Calculated properties

When ordered Ga0.8Al0.2Sb in Imm2 is calculated with r2SCAN, the calculated HOMO-LUMO gap is 0.648 eV.
We ran PBE on a neutral Si-on-Ge antisite in C3GeSi4 in P-43m (32-atom simulation cell) (remark: doubtful) and found that its density of states within about 0.4 eV of the Fermi energy is 0.102 states/eV per atom.
When BaNi2P2 in I4/mmm is calculated with SevenNet-0 (machine-learned potential), the E_form is -0.80 eV atom⁻¹.
We ran SevenNet-0 (machine-learned potential) on a 2D slab of ordered PbSnSe0.5S2.5 (remark: doubtful: it includes the strain energy of another functional's geometry) and found that its ΔE_mix vs. isostructural 2D PbSnSe3 and 2D PbSnS3 is 3.505 meV atom⁻¹.
When a (010) slab of ordered Cs0.8Rb0.2F in C2/m (d_slab = 4.3 Å) is calculated with PBE, the surface formation energy is 0.19 J m-2.
When rock salt zinc oxide is calculated with PBEsol, the ω_max(Γ) of the simulation cell is 458.1 cm^-1.
We ran PBE+D3(BJ) on a 2D slab of ordered GaTe0.5Se0.5 in P3m1 (number of layers: 4) and found that its mean NN distance is 2.517 Å, its out-of-plane distance between the outermost atoms is 28.99 Å and its average layer spacing d_avg is 7.987 Å.
We ran PBEsol on jadeite (AlNaO6Si2) in C2/c and found that its mean separation ⟨d⟩ between sodium and its 6 closest neighbors is 2.388 Å.